Calculated properties

According to PBEsol ΔSCF on r²SCAN+rVV10 geometries, a surface Hf atom (bonded to 3 O and 3 F, and to Cl of the adsorbate; 2.7 Å below the adsorbate-free surface's top heavy atom) beside intact adsorbed TaCl5 on amorphous HfO2 with 6.7 F atoms/nm² (adsorbed at a surface density of 0.84 × 10¹⁴ per cm²) (remark: its lab check passed, but had no case like this; one small patch, and a learned potential made the glass; the surface is metastable, as it has a lower form; less sure for a transition metal in a compound) has a Hf 4f7/2 core-level shift with respect to the substrate line of 0.67 eV.
According to PBEsol ΔSCF on r²SCAN+rVV10 geometries, a Hf atom (bonded to O and 11 C, and to O of the surface) of intact adsorbed Hf(MeCp)2Me(OMe) on amorphous Al2O3 with 7.2 OH groups/nm² (adsorbed at a surface density of 0.45 × 10¹⁴ per cm²) (remark: not checked against measurements; one small patch, and a learned potential made the glass; the surface is metastable, as it has a lower form; a bond of the surface opens; less sure for a transition metal in a compound) has a core-level Hf 4f7/2 binding-energy shift (relative to Hf bonded to O and 11 C in gaseous Hf(MeCp)2Me(OMe)) of -0.13 eV.
According to PBEsol ΔSCF on r²SCAN+rVV10 geometries, a Hf atom (bonded to 4 O, and to F of the surface) of intact adsorbed Hf(OMe)4 on β-Si3N4(0001) carrying 6.0 F nm⁻² and 6.0 NH nm⁻² (adsorbed at a surface density of 0.67 × 10¹⁴ per cm²) (remark: not checked against measurements; at best metastable, as a reacted form is lower; less sure for a transition metal in a compound) has a ΔE_B(Hf 4f7/2) w.r.t. Hf bonded to 4 O in gas-phase Hf(OMe)4 of -0.15 eV.